At the r²SCAN level, monoclinic Fe2 Ir5 Ru2 in C2/m, No. 12 shows a Fe–Ru nearest-neighbor distance of 2.62 Å, a Fe–Ir nearest-neighbor distance of 2.63 Å and a Ru–Ir nearest-neighbor distance of 2.64 Å.
At the r²SCAN level, schaurteite (Ca$_3$Ge(SO$_4$)$_2$(OH)$_6$·3H$_2$O) shows an E above hull of 0.0 meV per atom, a cohesive energy of 4.38 eV/atom and a density ρ of 2.66 g/cm^3. In experiments on Ca3Ge(SO4)2(OH)6(H2O)3 (schaurteite, P-62c), the density is 2.65 g/cm³ (measured specific gravity).
At the HSE level, C16H12K2O6 in P21/c shows a calculated E$_g$ (direct) of 4.70 eV and a calculated electronic band gap E$_g$ with SOC included of 4.70 eV.
At the r²SCAN level, monoclinic Au1 I4 O12 Tl1 in C2, No. 5 shows an electron effective mass m* of 5.80 m_0.